Calculated properties

2×1-reconstructed Si(100) with both atoms of each dimer terminated by one H apiece, reaction MoCp2H2 → MoH(C5H5)2* + H* (opening one of the surface's Si-Si bonds; MoCp2H2 = bis(cyclopentadienyl)dihydridomolybdenum), 1.18 nm² of surface per supercell by r²SCAN+rVV10 → Mo–Si separation at the saddle point for the bond that forms 2.72 Å, H–Si separation at the saddle point for the bond that forms 2.42 Å, Mo–H separation at the saddle point for the bond that breaks 1.88 Å, transition-state distance of the cleaved Si-Si bond 3.55 Å, lower bound on the saddle-point imaginary frequency 107 1/cm